Task: estimate the GGA-PBEsol result for BiSrPbSbO6 in F-43m, no. 216.
Answer: lowest Γ-point phonon frequency excluding acoustic modes (imaginary reported as negative) -199.1 cm^-1, orientationally averaged electronic relative permittivity ε_r,∞ 6.316, static refractive index n(0) averaged over directions 2.513 and birefringence n_∥ − n_⊥ relative to the optic axis 0.000

Task: estimate the HSE06+D3 result for C3IN in P21/m, no. 11 (fixed C3BrN cell).
Answer: mean NN distance 1.341 Å and avg. 1NN shell distance (I site) 1.966 Å

Q: What does HSE give for Bi3GaS3Te3 in Pm (-1.2% biaxial strain in the (001) plane)?
A: The calculated band gap is 1.10 eV.

Task: estimate the HSEsol result for Ga2Sr3O6 in R-3c, no. 167.
Answer: calculated minimum vertical band gap 3.962 eV

Q: What does r²SCANh give for LiCs2NF6 in Fm-3m, no. 225?
A: The calculated band gap is 3.91 eV.

Q: What does MGGAC give for NiK3O2 in P42/mnm, no. 136 (biaxially strained by -3% in the (110) plane) (remark: doubtful: the average over energy may be far from the value at the Fermi level itself, and can even change the other way)?
A: The N(E) within ~0.4 eV of E_F is 0.244 states/eV per atom.

Q: What does PBEsol+D3(BJ) give for Ga5AlCu2La2 in Amm2, no. 38 (uniaxially strained by +2.4% along [001])?
A: The N(E) within ~0.2 eV of E_F is 0.339 states/eV per atom.

Task: estimate the HSE12 result for In4AuIrCaSr in P1, no. 1.
Answer: calculated band gap 0.00 eV

Q: What does LDA give for NaYGe2S4 in P2/m, no. 10?
A: The ΔE_f is -1.09 eV/atom.

Q: What does r²SCAN give for Al2Ga5N7 in Imm2, no. 44 (48% unlike-species pairs, Imm2 ordering)?
A: The calculated band gap is 2.76 eV.

Q: What does GGA-PBEsol give for GaCo4U in F-43m, no. 216?
A: The ΔE_f is -0.19 eV/atom.

Task: estimate the SOGGA result for AuNaKRbF6 in F-43m, no. 216.
Answer: N(E) within ~0.2 eV of E_F 0.898 states/eV per atom